## amorphous In-Zn oxide (In:Zn = 1:3), Zn atom (neighbours O at 1.93, 1.95 and 2.00 Å; H at 1.69 Å; nearest metal Zn at 2.85 Å; 1.69 Å from the defect) at an O vacancy holding one H (charge +1; as H on metal; the missing O was bonded to 2 In and 2 Zn; nearest metals Zn at 1.8 Å, In at 2.2 Å, In at 2.4 Å, Zn at 2.6 Å and Zn at 3.0 Å)
HSE06 ΔSCF on r²SCAN geometries results
remark: not checked against measurements; a learned potential made the glass; without the cell's charged background, about 0.2 eV higher per unit of positive charge
Zn 2p XPS binding energy shift vs. the mean over Zn atoms in the defect-free film: 0.27 eV

## amorphous oxide with a metal composition of In:Ga:Zn = 1:3:6, Zn atom (neighbours O at 1.91, 1.93, 1.99 and 2.05 Å; nearest metal Ga at 2.87 Å), non-defective cell, melt-quench realization 4
r²SCAN ΔSCF results
remark: not checked against measurements; a learned potential made the glass
Zn 2p XPS binding energy shift vs. the mean over Zn atoms in the defect-free film: -0.37 eV

## amorphous In-Ga-Zn oxide (In:Ga:Zn = 5:1:3), Zn atom (neighbours O at 2.06, 2.07, 2.10 and 2.22 Å; H at 1.72 Å; nearest metal Zn at 3.02 Å; 1.72 Å from the defect) at interstitial H (charge -1; as H on metal; nearest metals Zn at 1.7 Å, In at 2.0 Å, In at 3.0 Å, Zn at 3.1 Å and In at 3.5 Å)
LAK ΔSCF on r²SCAN geometries results
remark: not checked against measurements; a learned potential made the glass; usually not the lowest form at this charge; without the cell's charged background, about 0.2 eV higher per unit of positive charge
Zn 2p XPS binding energy shift vs. the mean over Zn atoms in the defect-free film: -0.29 eV

## amorphous In-Zn oxide (In:Zn = 2:1), Zn atom (neighbours O at 1.98, 2.04, 2.06, 2.10 and 2.14 Å; nearest metal Zn at 2.85 Å; 2.65 Å from the defect) at interstitial H (charge +1; as a hydroxyl; nearest metals In at 2.6 Å, In at 2.6 Å, Zn at 2.7 Å, Zn at 2.8 Å and Zn at 3.0 Å)
r²SCAN ΔSCF results
remark: not checked against measurements; a learned potential made the glass; includes a lasting rearrangement of the glass; without the cell's charged background, about 0.2 eV higher per unit of positive charge
Zn 2p XPS binding energy shift vs. the mean over Zn atoms in the defect-free film: -0.06 eV